## Ca3IrIn3Ge2 (P-62m), (10-10) surface, 19.0 Å film
PBEsol results
density of states within about 0.2 eV of the Fermi level: 0.612 states/eV per atom

## AgPdSrBa (F-43m, No. 216), (110)-oriented surface, 10.8 Å thick
PBEsol results
remark: doubtful
density of states within about 0.2 eV of the Fermi level: 0.673 states/eV per atom

## ZnLi2Si (P63/mmc, No. 194)
HSE06 results
density of states within about 0.2 eV of the Fermi level: 0.068 states/eV per atom

## Zr5CaN6 (C2/m, No. 12), (010)-oriented surface, 4.9 Å thick
HISS results
remark: doubtful
density of states within about 0.2 eV of the Fermi level: 0.215 states/eV per atom